Simulation summary

crystal & symmetry & theory & result \\
\hline
Ba2LaTi3O9 & Cmmm & r2SCAN+U & product of resistivity and electron mean free path along the least favourable axis 54.0 ×10⁻¹⁶ Ω m²; transport spin polarization 100 % \\
LaPt$_{2}$In$_{2}$ & I4/mmm, tetragonal & r²SCAN & product of resistivity and electron mean free path along the least favourable axis 15.5 ×10⁻¹⁶ Ω m² \\
MnSbSe$_{4}$ & P2/m, monoclinic & r2SCAN+rVV10 & product of resistivity and electron mean free path along the least favourable axis 51.5 ×10⁻¹⁶ Ω m²; transport spin polarization -2 % \\
Mg$_{2}$Pd$_{6}$P & Immm, orthorhombic & r²SCAN & product of resistivity and electron mean free path along the least favourable axis 20.7 ×10⁻¹⁶ Ω m² \\
Sr2Fe4CP3 & Amm2 & r²SCAN & product of resistivity and electron mean free path along the least favourable axis 112 ×10⁻¹⁶ Ω m² \\
NpRh$_{2}$Si$_{2}$ & I4/mmm, tetragonal & r²SCAN & product of resistivity and electron mean free path along the least favourable axis 19.4 ×10⁻¹⁶ Ω m² \\
TiTaNi$_{6}$ & P$\bar{6}$m2, hexagonal & r²SCAN & product of resistivity and electron mean free path along the least favourable axis 34.9 ×10⁻¹⁶ Ω m² \\
BaAu3Al & Immm & r²SCAN & product of resistivity and electron mean free path along the least favourable axis 27.6 ×10⁻¹⁶ Ω m² \\
Ca$_{5}$InSn$_{4}$ & P4/mmm, tetragonal & r²SCAN & product of resistivity and electron mean free path along the least favourable axis 81.4 ×10⁻¹⁶ Ω m² \\
Zr$_{5}$In$_{3}$Se & P6$_{3}$/mcm, hexagonal & r²SCAN & product of resistivity and electron mean free path along the least favourable axis 34.2 ×10⁻¹⁶ Ω m² \\
La$_{4}$AuGaO & Cmcm, orthorhombic & r²SCAN & product of resistivity and electron mean free path along the least favourable axis 127 ×10⁻¹⁶ Ω m² \\
Zr$_{4}$NbPd$_{3}$ & P4/mmm, tetragonal & r²SCAN & product of resistivity and electron mean free path along the least favourable axis 18.4 ×10⁻¹⁶ Ω m² \\
ordered LaMg$_{0.25}$Zn$_{0.75}$ & Pmmm, orthorhombic & r²SCAN & product of resistivity and electron mean free path along the least favourable axis 16.8 ×10⁻¹⁶ Ω m² \\
Sr$_{2}$Mg$_{3}$In & R$\bar{3}$m, rhombohedral & r²SCAN & product of resistivity and electron mean free path along the least favourable axis 17.4 ×10⁻¹⁶ Ω m² \\
Mg$_{12}$In$_{3}$Sn & P4/mmm, tetragonal & r²SCAN & product of resistivity and electron mean free path along the least favourable axis 12.4 ×10⁻¹⁶ Ω m² \\
Ti$_{2}$Co$_{2}$In & Cmmm, orthorhombic & r²SCAN & product of resistivity and electron mean free path along the least favourable axis 48.0 ×10⁻¹⁶ Ω m² \\
Sc$_{3}$TiNi$_{8}$ & R3m, rhombohedral & r²SCAN & product of resistivity and electron mean free path along the least favourable axis 20.2 ×10⁻¹⁶ Ω m² \\
Sr$_{2}$Au$_{5}$Sb$_{3}$ & Ibam, orthorhombic & r2SCAN+rVV10 & product of resistivity and electron mean free path along the least favourable axis 35.6 ×10⁻¹⁶ Ω m² \\
PdAsSe$_{3}$ & P2$_{1}$/m, monoclinic & r2SCAN+rVV10 & product of resistivity and electron mean free path along the least favourable axis 25.1 ×10⁻¹⁶ Ω m² \\
distrontium silicide & P6$_{3}$/mmc, hexagonal & r²SCAN & product of resistivity and electron mean free path along the least favourable axis 380 ×10⁻¹⁶ Ω m² \\
CaSn$_{3}$ & P4mm, tetragonal & r²SCAN & product of resistivity and electron mean free path along the least favourable axis 37.4 ×10⁻¹⁶ Ω m² \\
AcCu$_{2}$Al & R$\bar{3}$m, rhombohedral & r²SCAN & product of resistivity and electron mean free path along the least favourable axis 17.5 ×10⁻¹⁶ Ω m² \\
Ca2HfPt4Ga3 & P-4m2 & r²SCAN & product of resistivity and electron mean free path along the least favourable axis 55.6 ×10⁻¹⁶ Ω m² \\
Sc$_{6}$ZnBi$_{2}$ & P$\bar{6}$2m, hexagonal & r²SCAN & product of resistivity and electron mean free path along the least favourable axis 68.4 ×10⁻¹⁶ Ω m²; transport spin polarization 62 % \\
Sc$_{7}$Pt$_{2}$Te$_{2}$ & Imm2, orthorhombic & r²SCAN & product of resistivity and electron mean free path along the least favourable axis 207 ×10⁻¹⁶ Ω m²; transport spin polarization 17 % \\
La$_{8}$Sn$_{5}$Sb & I$\bar{4}$, tetragonal & r²SCAN & product of resistivity and electron mean free path along the least favourable axis 52.4 ×10⁻¹⁶ Ω m² \\
PrNi$_{2}$Sb$_{2}$ & P4/nmm, tetragonal & r²SCAN & product of resistivity and electron mean free path along the least favourable axis 28.7 ×10⁻¹⁶ Ω m² \\
SrPt$_{2}$AlSn & P4/nmm, tetragonal & r²SCAN & product of resistivity and electron mean free path along the least favourable axis 28.0 ×10⁻¹⁶ Ω m² \\
La$_{4}$GeTe$_{3}$ & I4/mmm, tetragonal & r2SCAN+rVV10 & product of resistivity and electron mean free path along the least favourable axis 29.3 ×10⁻¹⁶ Ω m² \\
Pt5Cu4Zn & P4/mmm & r²SCAN & product of resistivity and electron mean free path along the least favourable axis 12.9 ×10⁻¹⁶ Ω m² \\
YMg2Sn2 & Cmcm & r²SCAN & product of resistivity and electron mean free path along the least favourable axis 30.7 ×10⁻¹⁶ Ω m² \\
Sr$_{2}$Cu$_{6}$As$_{3}$ & P$\bar{6}$2m, hexagonal & r²SCAN & product of resistivity and electron mean free path along the least favourable axis 212 ×10⁻¹⁶ Ω m² \\